Simulation summary

PBEsol run on In3NAs2 (space group P3m1), S substitutional on As (S_As) (site 2 of 2), 25% S doping finished: unit cell dimension a = 4.026 Å, c = 10.07 Å, average of the 4 shortest interatomic distances from the doping site = 2.620 Å, relative change in mean atomic volume = -0.256 %
r2SCAN run on HfSiN2O (space group P2_1), Ga substitutional on Si (Ga_Si), site fraction 1/6 finished: unit cell dimension a = 5.877 Å, b lattice parameter = 5.140 Å, c = 5.964 Å, average of the 4 shortest interatomic distances from the doping site = 1.884 Å, relative change in mean atomic volume = 2.419 %